Calculated properties

At the DFT-HSE06 level, triclinic InGaAl6As8 (#1) (remark: doubtful: it includes the strain energy of another functional's geometry) shows an excess enthalpy over a mechanical mixture of Cc GaAl<sub>3</sub>As<sub>4</sub> and Cc InAl<sub>3</sub>As<sub>4</sub> of 1.708 meV per atom.